Task: estimate the DFT-r2SCAN result for SrNb2Se4 [P2_12_12_1, orthorhombic].
Answer: density 5.80 g/cm³, energy above competing phases 25 meV/atom and cohesive energy 4.93 eV/atom

Task: estimate the DFT-HSE06 result for Hf4As8O27 [P1].
Answer: calculated band gap 4.32 eV

Task: estimate the DFT-r2SCAN result for La4Pd3O10 [C2/m, monoclinic].
Answer: net magnetic moment 0.06 μB per atom

Q: What does a fit to the RPA's screening (on r²SCAN's bands) give for AlAsO4 [P-1, triclinic]?
A: The inverse range of the screening is 1.42 Å⁻¹.

Q: What does DFT-r2SCAN give for U3As5S [Pmmn, orthorhombic]?
A: The largest atomic moment is 2.12 μB and the size of the spin polarisation at Fermi level is 0.00 %.

Task: estimate the DFT-r2SCAN result for Si2OSeS2 [P-4n2, tetragonal].
Answer: net magnetic moment 0.00 μB per atom

Task: estimate the r²SCAN+U, scaled to measurement result for Ca2Ge3O8 [C2/m, monoclinic].
Answer: energy of Mn²⁺'s emission from r2SCAN+U 2.07 eV

Q: What does DFT-HSE06 give for Ca2PbTiSi2O10 [P-1, triclinic]?
A: The calculated band gap is 3.91 eV.

Q: What does DFT-HSE06 give for Li2MgSn6B16N16Se14 [P3]?
A: The calculated band gap is 1.52 eV.

Q: What does DFT-r2SCAN give for the (01-12) surface of Ba9Pd6O2 [R3]?
A: The surface energy is 0.50 J/m².

Q: What does r²SCAN+rVV10 give for neutral V_{Te} in SmAgTe2 [P3m1, trigonal] (in the tellurium-rich limit)?
A: The formation energy is 2.20 eV.

Task: estimate the an independent-particle absorption spectrum (r²SCAN, shifted to HSE06's gap) result for Ba2CaB2N4 [R-3m, rhombohedral] (gap: HSE06, wavelength: 589, thickness: 500).
Answer: calculated height of the onset of absorption above the band gap 0.40 eV, refractive index at 589 nm 2.12 and birefringence at 589 nm 0.043

Q: What does DFT-r2SCAN give for the (113) surface of TlDy15O23(O2) [P1, triclinic]?
A: The surface energy is 1.03 J/m².

Task: estimate the DFT-r2SCAN result for the (100) surface of CdZnGaAlSbAsS2 [P2_1, monoclinic].
Answer: ionization potential 5.26 eV

Task: estimate the DFT-r2SCAN result for the (100) surface of P4O6 [Cmcm].
Answer: surface energy 0.02 J/m²

Task: estimate the r²SCAN+U, quasi-harmonic to first order result for CaNiMnO4 [Pmc2_1, orthorhombic].
Answer: mean linear thermal expansion at 300 K by r2SCAN+U 9.2 10⁻⁶/K, mean linear thermal expansion from 300 to 1000 K by r2SCAN+U 10.9 10⁻⁶/K, mean Grüneisen parameter at 300 K by r2SCAN+U 1.52 and thermal pressure coefficient at 300 K by r2SCAN+U 4.72 MPa/K

Task: estimate the DFT-r2SCAN result for NbS2I2 [C2/m, monoclinic].
Answer: volume 30.9 Å³ per atom

Q: What does DFT-r2SCAN give for Sr6YAl(BO3)6 [R-3]?
A: The hole self-trapping energy is 0.97 eV and the depth of the self-trapped hole's level is 2.29 eV.

Task: estimate the r²SCAN+U result for Cu3Ta7O19 [P6_3/m, hexagonal].
Answer: net magnetic moment 0.00 μB per atom

Q: What does DFT-r2SCAN give for CsBa7Sc4Nb4O24 [P-43m, cubic]?
A: The calculated band gap is 0.00 eV.

Task: estimate the r²SCAN+rVV10 result for the (100) surface of NiPdTe [P4/nmm, tetragonal] (without spin polarization) (remark: perhaps lowered by a distortion).
Answer: surface energy 0.70 J/m²

Q: What does DFT-r2SCAN give for Ti3W3Be4Si2 [Amm2, orthorhombic]?
A: The formation energy is -0.38 eV per atom.

Task: estimate the DFT-r2SCAN result for half-Heusler HfRhAs [F-43m, cubic].
Answer: calculated band gap 0.70 eV

Q: What does r²SCAN+rVV10 give for Ti3Ta2WO14 [P2_1/m, monoclinic]?
A: The bulk modulus is 134 GPa.